First-principles data

Formula  Symmetry  Method  Remark  Result
Sc5Ti6B10C6  P-3m1, No. 164  r2SCAN+rVV10  -  theoretical density 4.23 g cm⁻³; decomposition energy ΔEd (compound minus competing phases) 27 meV per atom; cohesive energy Ec 6.86 eV per atom; electronic DOS g(EF) 0.22 per eV per atom
iridium oxide (100)/tetragonal zirconia(100) interface  -  r2SCAN+rVV10  this method failed a lab check: work of separation  work of interfacial separation 2.16 J m⁻²
Fm-3m SrF2(111) on I41/amd ThSiO4(100)  -  r2SCAN+rVV10 with HSE06 band edges  -  barrier height for holes going from SrF2 to ThSiO4 -1.27 eV; barrier height for electrons going from ThSiO4 to SrF2 0.997 eV
monoclinic gallium oxide (100)/zinc selenide (110) heterojunction  -  r2SCAN+rVV10 with HSE06 band edges  -  barrier height for holes going from Ga2O3 to ZnSe -2.06 eV; barrier height for electrons going from ZnSe to Ga2O3 -0.230 eV
Y3Au on amorphous HfO2  -  DFT-r2SCAN  a learned potential made the glass; this method failed a lab check: effective work function on HfO₂  EWF 3.23 eV
F-43m CdS(110) on R-3 Ba2BiSbO6(11-20)  -  r2SCAN+rVV10  -  work of interfacial separation 0.640 J m⁻²; shortest interatomic distance across the interface 2.27 angstrom; interfacial dipole energy 1.09 eV
Fm-3m CsF(100) on R-3m RbErS2(0001)  -  r2SCAN+rVV10 with HSE06 band edges  4f levels left out  barrier height for holes going from CsF to RbErS2 -3.02 eV; barrier height for electrons going from RbErS2 to CsF 1.17 eV
C2/m Ga2O3(100) on Pnma Mg2SiO4(100)  -  r2SCAN+rVV10 with HSE06 band edges  -  barrier height for holes going from Ga2O3 to Mg2SiO4 -0.121 eV; barrier height for electrons going from Mg2SiO4 to Ga2O3 -2.73 eV